First-principles data

Task: estimate the HSE06 hybrid DFT result for AsP3 in R3, rhombohedral.
Answer: calculated min. direct gap 2.141 eV